Cu₂MgGeSe₄ in #82
functional: HLE17
electron effective mass: 0.16 m_e

InAl3P3Sb in R3m
functional: r2SCAN+D4+SOC
electron effective mass: 0.34 m_e

ScInAl₂N₄ in #12
functional: r²SCAN
electron effective mass: 0.61 m_e

NaLiHg₂I₆ in #8
functional: GGA-PBEsol
electron effective mass: 0.27 m_e

TlHSe in Pm
functional: rev-vdW-DF2
electron effective mass: 0.36 m_e

Sc2Se2Te in R3m
functional: r2SCAN+rVV10
electron effective mass: 0.51 m_e

Sr₂ZrPbO₆ in #6
functional: HSE
electron effective mass: 0.63 m_e

AlInGa₂O₆ in #8
functional: LDA
electron effective mass: 0.25 m_e

Li₄MgN₂ in #166
functional: HSE
electron effective mass: 0.23 m_e

Sr₂ZrTiO₆ in #6
functional: r²SCAN
electron effective mass: 0.68 m_e

CdIn₂SnO₆ in #148
functional: TM
electron effective mass: 0.17 m_e

LiZrRuBi in #216
functional: SCAN+rVV10
electron effective mass: 0.31 m_e

Cs₂Li₄AsSb in #25
functional: TASK
electron effective mass: 0.35 m_e

NaInZrF₆ in #149
functional: HSE
remark: doubtful
electron effective mass: 1.00 m_e

Cd₅ZnS₄Se₂ in #8
functional: LDA
electron effective mass: 0.08 m_e

SrAgPO4 in I-4
functional: r²SCAN
electron effective mass: 0.56 m_e

ThSe2Cl2 in C2/m
functional: r2SCAN+rVV10
electron effective mass: 0.45 m_e

MnPd₂O₆ in #162
functional: r2SCAN+rVV10
electron effective mass: 0.74 m_e

ordered MgSb₁.₅As₀.₅ in #5
functional: HSE12s
electron effective mass: 0.22 m_e

Rb₃Cl₂Br in #164
functional: GGA-PBEsol
electron effective mass: 0.40 m_e

NaGaIn2Cl6 in R-3
functional: rev-vdW-DF2
electron effective mass: 0.73 m_e

KScC2O6 in R-3
functional: GGA-PBEsol
electron effective mass: 1.20 m_e

KAlSbH in R3m
functional: r²SCAN
electron effective mass: 0.39 m_e

Ag8SF6 in R-3
functional: r²SCAN
electron effective mass: 0.36 m_e